First-principles data

1. Li8Mn13O32 [R32]: DFT-r2SCAN (remark: the magnetic order is undecided) largest local moment 2.58 μB, magnetization 0.77 T, magnitude of the spin polarization at the Fermi level 100 %, energetic preference for ferromagnetism over the lowest-lying alternative ordering 2 meV per magnetic atom
2. CaNdNiTaO6 [Pc]: PBE0 (remark: 4f moments left out) largest local moment 1.72 μB, magnetization 0.00 T, energetic preference for ferromagnetism over the lowest-lying alternative ordering -5 meV per magnetic atom